First-principles data

[r²SCAN+rVV10 with HSE06 band edges] BeHg2Te3 [Cmc21, #36], cobalt-for-mercury substitution (Co(Hg)), growth conditions giving the lowest defect formation energy: defect formation energy of the 0 charge state for EF at the valence band edge = 0.44 eV, defect formation energy of the -1 charge state for EF at the valence band edge = 1.34 eV
[r2SCAN meta-GGA] (100)-oriented WCaO4 surface [I41/amd, #141], terminated by O over CaWO2, from the bulk band edges: E_vac − E_VBM = 8.19 eV